bare (0001)-oriented α-Al2O3 substrate, ordered monolayer of the alcohol C4H10O (R-OH → RO* + H*, R = butyl, H* on a surface anion), 5.11 molecules per nm², 1 per cell / rev-vdW-DF2 (remark: this kind of calculation missed its lab check; such tilts were far too large) / angle between the chain axis and the surface normal: 35 degrees
adsorbed methanol on the bare (111) surface of nickel, coverage 1.20 per nm², intact / r²SCAN+rVV10 / slab deformation energy: 0.06 eV / E(adsorbate in adsorbed geometry) − E(relaxed free adsorbate): 0.02 eV / adsorbate-surface interaction energy E_int at the adsorbed geometry: -0.83 eV / nonlocal correlation contribution to the adsorption energy (dispersion): -0.23 eV / zero-point vibrational energy difference upon adsorption: 0.04 eV / maximum harmonic frequency of the adsorbate: 3692 cm^-1
loss of Cl⁻ from NClBr2 on gas-phase electron attachment to leave neutral NBr2 / ωB97M-V//ωB97X-D3(BJ) (remark: not checked against measurements) / minimum energy thermochemically required for the reaction at 0 K: -1.95 eV
bare Cu(111) slab, reaction Ru(tmm)(CO)3 → Ru(tmm)(CO)2* + CO* (Ru(tmm)(CO)3 = tricarbonyl(trimethylenemethane)ruthenium) at a full inhibitor layer of 1,3-dimethylimidazol-2-ylidene (bound by IMe → C5H7N2* + ½ H2; 3.4 per nm²), 1.48 nm² cell / r²SCAN+rVV10 (remark: not checked against measurements) / energy of the adsorbed products relative to the separated reactants: -0.30 eV
unsaturated bond on a Ge atom bonded to three other Ge atoms, close to the interface of Al2O3 on Ge(001), 0.7 Å into the Ge from interface 1, the upper (001) face of Ge against Al2O3, total charge 0, reaction: among the atoms of Ge• + HF, a step that breaks Ge-Ge and O-H and forms Ge-H and Ge-O / r2SCAN meta-GGA (remark: one path at one site in one model; a more direct path may be much lower; not checked against measurements) / forward energy barrier: 1.71 eV
Ru(0001), with a full layer of H in fcc hollows, O atom (bonded to 2 O, and to Ru of the surface) of intact adsorbed O3, coverage 0.99 per nm² / r²SCAN ΔSCF on r²SCAN+rVV10 geometries (remark: not checked against measurements; at best metastable, as a reacted form is lower; a bond of the surface opens) / core-level O 1s binding-energy shift (relative to O bonded to 2 O in gaseous O3, after adding the adsorbate-free surface's work function): -9.24 eV / initial-state part of the O 1s shift (relative to O bonded to 2 O in gaseous O3, after adding the adsorbate-free surface's work function): -4.06 eV / final-state (screening) part of the O 1s shift (relative to O bonded to 2 O in gaseous O3, after adding the adsorbate-free surface's work function): -5.18 eV
a-InGaZnO (In:Ga:Zn = 1:2:1), In atom (bonded to 6 O; 3.77 Å from the defect) at interstitial H (charge -1; as H on metal; nearest metals Zn at 1.6 Å, Ga at 1.8 Å, In at 3.1 Å, Ga at 3.2 Å and Ga at 3.2 Å) / LAK on r²SCAN geometries (remark: such values missed their lab check, which had only other elements; a learned potential made the glass; usually not the lowest form at this charge) / ¹¹⁵In C_Q: 94 MHz
α-cristobalite SiO2(101) with 4.9 single silanols per nm², C atom (in C2H7O3Si; bonded to 3 H and O; one of 2 alike) of the adsorbed product of the step O-Si(nPr)(OMe)2* + H2O → O-Si(OH)(OMe)2* + C3H8 (earlier: Si(nPr)(OMe)3 binds at O-H and loses OMe as MeOH), coverage 0.61 per nm² / PBEsol ΔSCF on r²SCAN+rVV10 geometries (remark: its lab check passed, but had no case like this; the product may have lower forms) / carbon 1s ionisation energy referred to the adsorbate-free surface's vacuum level after calibration against a single measured line: 292.04 eV
reduced-density amorphous InGaZnO4 (ρ = 5.53 g cm⁻³), In atom (neighbours O at 2.10, 2.12, 2.14, 2.22, 2.36 and 2.46 Å; nearest metal Zn at 3.07 Å; 3.0 Å from the defect) at an O vacancy (charge +2; the missing O was bonded to 2 In and 1 Ga; nearest metals In at 2.5 Å, Ga at 3.0 Å, In at 3.0 Å, Zn at 3.1 Å and In at 3.3 Å) / r2SCAN meta-GGA (remark: such values missed their lab check, which had only other elements; a learned potential made the glass) / ¹¹⁵In C_Q: 288 MHz / EFG asymmetry parameter η: 0.07
gas-phase ion-pair formation e⁻ + GaH2Ph → GaHPh⁺ + H⁻ + e⁻ / r²SCAN-D4//ωB97X-D3(BJ) (remark: not checked against measurements) / minimum energy thermochemically required for the reaction at 0 K: 9.02 eV
interstitial F in a non-crystalline In-Ga-Zn mixed oxide (In:Ga:Zn = 5:1:3 by moles of metal), at a site where it rests at charge -1 as a fluoride ion, with F bonded to In at 2.16 Å, In at 2.16 Å, In at 2.40 Å, Fermi level at the conduction band minimum, against ½F2 / HISS (remark: a learned potential made the glass; not checked against measurements; one site in one model; includes a lasting rearrangement of the glass) / defect formation energy E^f[X^q] for q = -1: -3.31 eV
the gas-phase dissociative electron attachment e⁻ + In(EtCp)Me2 → In(EtCp)Me + CH3⁻ / ωB97M-V//ωB97X-D3(BJ) (remark: not checked against measurements) / minimum energy thermochemically required for the reaction at 0 K: 2.52 eV
isolated system of one neutral palladium atom and one neutral silver atom, lowest electronic state found, relative to the separate atoms / scalar-relativistic r²SCAN (remark: not checked against measurements) / interaction potential at an internuclear distance of 0.8 Å: 585.4 eV / interaction potential at an internuclear distance of 0.9 Å: 356.7 eV / interaction potential at an internuclear distance of 1 Å: 227.0 eV / interaction potential at an internuclear distance of 1.1 Å: 146.6 eV / interaction potential at an internuclear distance of 1.2 Å: 95.59 eV / interaction potential at an internuclear distance of 1.3 Å: 61.61 eV
ClF3 adsorbate on the clean (110) surface of tungsten, coverage 0.88 per nm², reacted: split into Cl (on W) and 3 × F (on W), 3 Cl-F bonds opened / vdW-DF2 / shortest Cl(adsorbate)-W(surface) bond length: 2.56 angstrom
the gas-phase ligand exchange RhCp(CO)2 + Al(CH3)3 → Rh(CH3)(CO)2 + Al(CH3)2Cp / ωB97X-D3(BJ) / r_Rh–C (new bond in product 1): 2.04 angstrom / Mayer bond order of the new Rh-C bond in the first product: 0.86 / Hirshfeld partial charge on the Rh atom of the first product: 0.23 e / r_Al–C (new bond in product 2): 2.26 angstrom / Al-C Mayer BO (bond formed, product 2): 1.88 / Hirshfeld charge of the aluminum atom in the second product: 0.50 e
breakdown of CH2CCO already adsorbed on rhodium (111) into CH2C* and CO* / optB88-vdW//rev-vdW-DF2 (remark: not checked against measurements) / ΔE_r (each adsorbed species calculated separately): -1.18 eV